HSE run on Mg3La4Ag [P4/mmm], In substituting for Ag, 1 in 4 finished: density of states within about 0.4 eV of the Fermi level = 0.859 states/eV per atom
r2SCAN+SOC run on CaLa3Te4 [Cmmm], neutral Ca vacancy, 32-atom cell finished: density of states within about 0.4 eV of the Fermi level = 0.556 states/eV per atom
LAK run on Al2 Ir3 Mn1 [#123], neutral vacant Mn site (VMn), 24-atom simulation cell finished: density of states within about 0.4 eV of the Fermi level = 0.367 states/eV per atom, spin polarisation near the Fermi level = 18.32 %, net spin moment of the cell = 3.706 μB, largest spin moment on one atom = 3.872 μB
LDA run on As2 Cd1 Si1 [#115] finished: density of states within about 0.4 eV of the Fermi level = 0.192 states/eV per atom
r²SCAN run on Al2 Ga1 Ru12 [#87] finished: density of states within about 0.4 eV of the Fermi level = 1.132 states/eV per atom, energy of mixing from Ru4Ga and Ru4Al in the I4/m structure = -1.299 meV/atom
vdW-DF3-opt2 run on InTe [Fm-3m], Au substituting for In, 1 in 16 finished: density of states within about 0.4 eV of the Fermi level = 0.412 states/eV per atom
r²SCAN run on Co3 Hf1 Zr2 [#164], substitutional vanadium impurity at the Zr site (site 1 of 3), 1 in every 12 substituted finished: density of states within about 0.4 eV of the Fermi level = 0.500 states/eV per atom, spin polarisation near the Fermi level = 58.75 %, net spin moment of the cell = 18.88 μB, largest spin moment on one atom = 1.830 μB
r2SCAN+SOC run on Bi1 La1 Pt1 [#186] finished: density of states within about 0.4 eV of the Fermi level = 0.291 states/eV per atom
GGA-PBEsol run on V3Fe [Pm-3n], Cr substituting for Fe, 1 in 8 finished: density of states within about 0.4 eV of the Fermi level = 0.888 states/eV per atom
GGA-PBEsol run on TaMoFe4 [F-43m] finished: density of states within about 0.4 eV of the Fermi level = 1.403 states/eV per atom, spin polarisation near the Fermi level = 3.69 %, largest spin moment on one atom = 1.022 μB
r²SCAN run on famatinite-type Cu₃SbSe₄, substitutional Ta impurity at the Cu site (TaCu) (site 2 of 2), 1 in every 12 substituted finished: density of states within about 0.4 eV of the Fermi level = 0.384 states/eV per atom
HSE run on Ca3 In4 Mg7 [#2] finished: density of states within about 0.4 eV of the Fermi level = 0.381 states/eV per atom
BEEF-vdW run on CsCl-type CoSi, substitutional Mo impurity at the Co site (MoCo), 1 in every 16 substituted finished: density of states within about 0.4 eV of the Fermi level = 0.587 states/eV per atom, spin polarisation near the Fermi level = -35.70 %, net spin moment of the cell = 8.58 μB, largest spin moment on one atom = 0.789 μB
HISS run on Au1 Co1 In3 [#156], substitutional Sn impurity at the In site (SnIn) (9-fold site), 1 in every 18 substituted finished: density of states within about 0.4 eV of the Fermi level = 0.239 states/eV per atom
HSE run on B6 Ca1 Cr1 V1 [#44] finished: density of states within about 0.4 eV of the Fermi level = 0.272 states/eV per atom, energy of mixing from CaCr2B6 and CaV2B6 in the Immm structure = 4.390 meV/atom
r²SCAN run on C2 P2 Ti1 V3 [#156], neutral vacant P site (Va_P) (next to 3 Ti and 3 V), 32-atom simulation cell finished: density of states within about 0.4 eV of the Fermi level = 0.467 states/eV per atom
r²SCAN run on Ag9 Mg2 Sr1 [#12], substitutional Zn impurity at the Ag site (ZnAg) (site 1 of 3), 1 in every 27 substituted finished: density of states within about 0.4 eV of the Fermi level = 0.325 states/eV per atom
r²SCAN run on Hf2 O8 Ti1 W1 [#5], neutral vacant O site (VO) (next to 1 Hf, 1 Ti and 1 W), 36-atom simulation cell finished: density of states within about 0.4 eV of the Fermi level = 0.228 states/eV per atom, spin polarisation near the Fermi level = 77.62 %, net spin moment of the cell = 5.997 μB, largest spin moment on one atom = 0.956 μB
optB88-vdW run on Al9 Mo2 Ni1 [#1] finished: density of states within about 0.4 eV of the Fermi level = 0.461 states/eV per atom
HSE run on Ag6 Ca1 La2 [#191] finished: density of states within about 0.4 eV of the Fermi level = 0.571 states/eV per atom
r2SCAN+SOC run on Cu2Al3 [P-3m1], Bi substituting for Al (11-fold site), 1 in 18 finished: density of states within about 0.4 eV of the Fermi level = 0.258 states/eV per atom
optB88-vdW run on Mo1 Se4 Ta2 Te2 [#156], substitutional Cl impurity at the Te site (ClTe) (site 2 of 2), 1 in every 8 substituted (remark: doubtful: the cells may differ in a second way, such as a distortion that only some of them made, so their differences needn't come from the stated change) finished: density of states within about 0.4 eV of the Fermi level = 0.550 states/eV per atom
GGA-PBEsol run on Te6 Zr5 [#164], substitutional Na impurity at the Zr site (NaZr) (site 1 of 4), 1 in every 15 substituted finished: density of states within about 0.4 eV of the Fermi level = 0.672 states/eV per atom
r2SCAN-L run on Al1 Cu4 Ge3 Y2 [#115] finished: density of states within about 0.4 eV of the Fermi level = 0.326 states/eV per atom
HSE run on N8 Nb3 Ta4 Zr1 [#156], substitutional S impurity at the N site (SN) (site 6 of 8), 3.12% S-doped finished: density of states within about 0.4 eV of the Fermi level = 0.143 states/eV per atom
r2SCAN+SOC run on Al3 W1 [#12], substitutional Zr impurity at the W site (ZrW) (11-fold site), 6.25% Zr-doped finished: density of states within about 0.4 eV of the Fermi level = 0.224 states/eV per atom
HSE run on Co3 Ir3 Nb1 W1 [#38], substitutional Zn impurity at the Co site (ZnCo) (site 2 of 2), 1 in every 12 substituted finished: density of states within about 0.4 eV of the Fermi level = 0.351 states/eV per atom, spin polarisation near the Fermi level = 14.84 %, net spin moment of the cell = 15.48 μB, largest spin moment on one atom = 1.994 μB
GGA-PBEsol run on Mg3 Sr4 [#191] finished: density of states within about 0.4 eV of the Fermi level = 1.107 states/eV per atom
r²SCAN run on L21 MnCo₂Ge, substitutional Ni impurity at the Mn site (NiMn), 1 in every 8 substituted finished: density of states within about 0.4 eV of the Fermi level = 0.357 states/eV per atom, spin polarisation near the Fermi level = 50.06 %, net spin moment of the cell = 39.04 μB, largest spin moment on one atom = 3.286 μB
HSE run on Ge1 La2 Zn3 [#25], substitutional Cd impurity at the Zn site (CdZn) (next to 2 Ge and 1 Zn), 1 in every 12 substituted finished: density of states within about 0.4 eV of the Fermi level = 0.629 states/eV per atom
r²SCAN run on Ag1 Pd1 [#187], neutral Ag-on-Pd antisite (AgPd), 36-atom simulation cell finished: density of states within about 0.4 eV of the Fermi level = 0.433 states/eV per atom
GGA-PBEsol run on NaAlSi [P4/nmm], neutral Si-on-Al antisite, 24-atom cell finished: density of states within about 0.4 eV of the Fermi level = 0.170 states/eV per atom